First-principles data

We ran SevenNet-0 (machine-learned potential) on a sheet of MnPS3 (C2/m) (1 layer) (remark: not the ground state; doubtful: it includes the strain energy of another functional's geometry) and found that its enthalpy of formation is -0.4 eV/atom. Measurements on TaC (Fm-3m) find a formation enthalpy of -0.759 eV/atom (298 K). We ran DFT-PBE on WC-type tantalum(IV) carbide (P-6m2, hexagonal) and found that its enthalpy of formation is -0.2 eV/atom. We ran optB88-vdW on NaLiTaNbO6 (C2, monoclinic) and found that its enthalpy of formation is -2.8 eV/atom. When La3NbO7 (Cmcm, orthorhombic) is calculated with DFT-PBEsol, the enthalpy of formation is -3.4 eV/atom.